[DD-RSH-CAM with spin-orbit coupling] bismuthinite (Bi2S3) (space group Pnma): computed band gap = 1.5 eV; vs experiment: band gap 1.3 eV (orthorhombic)
[DFT-r2SCAN] BaNdMn2O5 (space group P4/mmm) (remark: 4f moments left out): largest atomic moment = 3.54 μB, magnetisation = 0.00 T, size of the spin polarisation at Fermi level = 0.00 %, lead of parallel spins over the best other order = -139 meV per magnetic atom
[r²SCAN+rVV10] Sc3Ir5Si2 (space group P4/mbm): density = 12.31 g/cm³, energy above competing phases = 21 meV/atom, cohesive energy = 7.06 eV/atom, states at Fermi level = 0.24 per eV per atom
[DFT-HSE06] tungsten(VI) oxide (space group Pbcm): net moment = 0.0 μB/atom
[DFT-HSE06] BaAg2GeS4 (space group I-42m): computed least direct gap = 2.23 eV, density = 4.81 g/cm³, energy above competing phases = -44 meV/atom; vs experiment: density 4.898 g/cm³ (tetragonal, calculated from X-ray cell)
[r²SCAN+rVV10] zirconium triselenide (space group P21/m): net moment = 0.0 μB/atom
[DFT-HSE06] Li4Fe3Cr3Sb2O16 (space group Cm): computed band gap = 3.1 eV
[DFT-r2SCAN] ZrTi2N (space group Cmmm), (100) surface (remark: on (100), next to Ti and Zr): energy of H2O's fragments side by side in r2SCAN = -3.90 eV